Compound & Space group & System & Method & Remark & Result \\
\hline
orthorhombic In$_2$Te$_2$S & Imm2 & at a temperature of 600 K & r²SCAN+rVV10 & - & median group speed of heat-carrying modes in the direction of best heat conduction 1.3 km/s; median lifetime of phonons carrying heat along the best-conducting direction 8.3 ps \\
monoclinic Ba$_2$V(BO$_3$)$_2$ & C2/m & - & r²SCAN+U & - & phonon contribution to the Helmholtz free energy (T = 50 K) 83 meV per atom; phonon contribution to the Helmholtz free energy (T = 100 K) 81 meV per atom; phonon contribution to the Helmholtz free energy (T = 200 K) 71 meV per atom; phonon contribution to the Helmholtz free energy (T = 298 K) 54 meV per atom; phonon contribution to the Helmholtz free energy (T = 600 K) -33 meV per atom; phonon contribution to the Helmholtz free energy (T = 1000 K) -199 meV per atom \\
hexagonal Pr$_3$WO$_6$Cl$_3$ & P6$_3$/m & at a temperature of 300 K & r2SCAN & - & lattice thermal conductivity along the a axis 2.3 W/m·K; phonon thermal conductivity along b 2.3 W/m·K; LTC along the c-axis 5.1 W/m·K \\
triclinic NiRhBO$_5$ & P-1 & - & r²SCAN+U & - & square root of the a-axis mean-square displacement of Ni at 298 K 0.060 Å; rms displacement of Ni along the b axis at 298 K 0.066 Å; rms displacement of Ni along c at 298 K 0.082 Å; square root of the a-axis mean-square displacement of Rh at 298 K 0.049 Å; rms displacement of Rh along the b axis at 298 K 0.051 Å; rms displacement of Rh along c at 298 K 0.050 Å \\
Sc7NCl12 & R-3 & - & HSE06 & - & high-frequency relative permittivity 8.82; RI 2.97; double refraction 1.368; sub-gap reflectivity R 0.246; α$_{el}$ 73.6 Å³ per formula unit \\
chalcopyrite In$_{0.5}$Al$_{0.5}$As & - & at a temperature of 300 K & r²SCAN+rVV10 & - & lattice thermal conductivity 19 W/m·K; isotope-pure lattice thermal conductivity (LTC) 19 W/m·K; phonon thermal conductivity for a grain size of 100 nm 6.4 W/m·K; lattice thermal diffusivity (D$_{lat}$) 13 mm²/s; C$_V$ per unit volume 1.51 MJ/(m³ K); C$_v$-weighted anharmonic phonon linewidth as % of frequency 0.42 \\
monoclinic SrNb$_2$O$_6$ & - & at a temperature of 300 K & r2SCAN & - & lattice thermal conductivity along the a axis within a single 100 nm grain 4.1 W/m·K; b-axis lattice thermal conductivity of a single 100 nm grain 2.7 W/m·K; lattice contribution to the thermal conductivity along c within one grain of size 100 nm 2.7 W/m·K \\
orthorhombic Ag$_2$MgScF$_7$ & Imm2 & hole transport & HSE06 + spin-orbit coupling & The holes are so heavy that they may hop rather than move in bands, which the calculation assumes & peak relaxation-time-normalized power factor at 300 K 4.3 ×10¹⁰ W/(m K² s); peak relaxation-time-normalized power factor at 600 K 3.3 ×10¹⁰ W/(m K² s); peak relaxation-time-normalized power factor at 900 K 2.8 ×10¹⁰ W/(m K² s) \\
monoclinic MnInTeO$_6$ & Pc & - & r²SCAN+U and HSE06 & - & stiffness coefficient c$_{44}$ 83.0 GPa; stiffness coefficient c$_{55}$ 82.8 GPa; stiffness coefficient c$_{66}$ 123 GPa; stiffness coefficient c$_{15}$ 3.3 GPa; stiffness coefficient c$_{25}$ 2.8 GPa; stiffness coefficient c$_{35}$ -13.2 GPa \\
cubic AuIn$_2$ & Fm-3m & at a temperature of 300 K & r2SCAN & - & median heat-carrier MFP 22 nm; median heat-carrier speed 1.4 km/s; median relaxation time τ of the heat carriers 13 ps \\
trigonal Hf$_3$C$_2$N & P-3m1 & - & PBEsol + spin-orbit coupling & - & resistivity ρ at 300 K 10.0 μΩ·cm \\
rhombohedral ordered In$_{1.5}$Al$_{0.5}$O$_3$ & R-3 & at a temperature of 600 K & r2SCAN & - & force from third-order IFCs as % of that from second-order IFCs at classical thermal displacements 20; percentage of the inverse lifetime of heat-carrying phonons due to four-phonon collisions 6; percentage of lattice thermal conductivity from wave-like tunnelling 12 \\